DFT (PBE) predicts that an ordered Ga0.4Al0.6(010) slab (C2/m) (7.4 Å thick) has a ⟨d_NN⟩ of 2.799 Å, a film thickness t from the outermost nuclear positions of 5.789 Å and a min. internuclear distance of 2.762 Å.
optB88-vdW gives an atomically thin sheet of ZrTiS2Se2 (Pm) (2L) (remark: doubtful) a conduction band minimum below the vacuum level of 5.5 eV.
HSE06@PBE gives an orthorhombic barium difluoride(010) slab (8.2 Å thick) a VBM depth below vacuum of 8.6 eV.
DFT (PBE) gives the magnesium tungsten molybdenum oxide Mg2WMoO8 (C2) a mass density of 4.768 g cm⁻³, a ⟨d_NN⟩ of 1.859 Å, a lattice constant a of 6.314 Å, a cell parameter along the b axis of 13.39 Å, a c of 4.883 Å and a conventional unit cell angle β of 129.6 degrees.
rev-vdW-DF2 predicts that an atomically thin sheet of HfZrSe2Te2 (Cm) (2L) (remark: doubtful) has an E_vac − E_F of 5.1 eV.
PET-MAD-S 1.6 (machine-learned potential) gives In5GaP3Sb3 (Pm) an arithmetic mean of the Voigt and Reuss shear moduli of 25.61 GPa, a VRH Young's modulus of 66.20 GPa and a highest zone-center phonon frequency of the computed cell of 306.1 cm^-1.
DFT (PBEsol) gives antimony on the tellurium site (Sb_{Te}) (next to 3 Ta) in tantalum tungsten telluride TaWTe4 (P-6m2) (doped with 25% antimony) (remark: doubtful: the average over energy may be far from the value at the Fermi level itself, and can even change the other way) a density of states within about 0.4 eV of the Fermi energy of 0.450 states/eV per atom.
DFT (LDA) predicts that the (11-20) surface of Ag5In3 (P-3m1) (7.8 Å film) has a density of states within about 0.2 eV of the Fermi energy of 0.316 states/eV per atom.
vdW-DF-cx gives SnMoS4 (P-6m2) a theoretical energy gap between occupied and unoccupied states of 0.075 eV.
DFT (PBE) predicts that a (100) slab of white tin (elemental tin) (14.8 Å thick) (remark: doubtful: the k-mesh, or the interpolation on it, may be too coarse) has a density of states within about 0.2 eV of the Fermi energy of 0.579 states/eV per atom.
DFT (r2SCAN) gives an atomically thin sheet of hafnium zirconium sulfide Hf2ZrS6 a conduction band minimum below the vacuum level of 5.2 eV.
DFT (r2SCAN) predicts that the lutetium yttrium oxide LuYO3 (Cm) has a static dielectric constant κ of 20.
DFT (PBE) gives an elemental tantalum(001) slab (Im-3m) (13.3 Å thick) a density of states within about 0.2 eV of the Fermi energy of 0.985 states/eV per atom.
DFT (PBEsol) gives a (110) slab of yttrium scandium nitride Y2Sc3N5 (I4/mmm) (7.0 Å thick) a γ_surf of 1.1 J m-2.
DFT (PBEsol) predicts that zirconium on the hafnium site (Zr_{Hf}) in tetratantalum hafnium pentacarbide (R-3m) (sublattice concentration 1/4) has a density of states within about 0.4 eV of the Fermi energy of 0.285 states/eV per atom.
LAK predicts that a neutral germanium-on-silicon antisite (Ge_{Si}) (site 2 of 2) in ordered Si0.75Ge0.25O2 (C2) (24-atom simulation cell, with respect to the elemental phases) (remark: doubtful: it includes the strain energy of another functional's geometry) has a formation energy E_f of 3.7 eV.
DFT (PBEsol) predicts that ordered W0.75Mo0.25O3 (Cm) (remark: doubtful: the cell's symmetry or starting geometry may have kept it from a lower structure) has a theoretical widest band gap in the vicinity of the Fermi level of 1.073 eV and a theoretical energy gap between occupied and unoccupied states of 1.073 eV.
DFT (PBEsol) gives Ag7AuZn8 (Pm-3m) (remark: doubtful) a density of states within about 0.4 eV of the Fermi energy of 0.233 states/eV per atom.
BLYP+D3(BJ) gives a CuTe2Br(010) slab (P21/c) (7.2 Å thick) a conduction band minimum below the vacuum level of 4.9 eV.
DFT (PBEsol) predicts that the (110) surface of rock-salt AgCl (Fm-3m) (9.6 Å film) has a ⟨d_NN⟩ of 2.658 Å, a film thickness t from the outermost nuclear positions of 7.748 Å and a min. internuclear distance of 2.613 Å.
revPBE gives the (010) surface of Pt2GeSi (Pmc21) (11.9 Å film) (remark: doubtful: it includes the strain energy of another functional's geometry) a γ_surf of 1.5 J m-2.
DFT (PBE) predicts that germanium on the arsenic site (Ge_{As}) in tantalum monoarsenide (I41md) (sublattice concentration 1/18) (remark: doubtful) has a theoretical energy gap between occupied and unoccupied states of 0.000 eV.
AM05 predicts that an ordered In0.5Sc0.5N(11-20) slab (P3m1) (3.5 Å thick) (remark: doubtful: it includes the strain energy of another functional's geometry) has a γ_surf of 1.4 J m-2.
MS2 predicts that lithium fluoride (remark: doubtful: it includes the strain energy of another functional's geometry) has an E_f of -3.0 eV atom⁻¹. Measurements on LiF (Fm-3m) find a formation enthalpy of -145.57 kcal/mol (298 K).